According to r2SCAN meta-GGA, IrPtSn4 (P4/mmm) (+1.6% biaxial strain in the (001) plane) has a perpendicular strain ε$_⊥$ along the (001) normal of -1.596 %.
According to DFT (PBEsol), YScO$_3$ (R3c, #161) has an enthalpy of formation of -3.65 eV/atom.